First-principles data

ZnMgO2 (No. 156); r2SCAN; formation enthalpy: -2.25 eV/atom
LaCo2Al3 (Cmcm); r2SCAN; formation enthalpy: -0.46 eV/atom
Al2Bi2Ba3O3 (No. 155); r2SCAN; formation enthalpy: -2.19 eV/atom
YHf2Zr10C8O8 (C2/m), interstitial He; r2SCAN; interstitial helium binding energy: -0.26 eV; partial atomic volume of a single added He atom: 2.5 Å3; Δμ_tot of the cell upon incorporation of a single He atom: 0.00 μB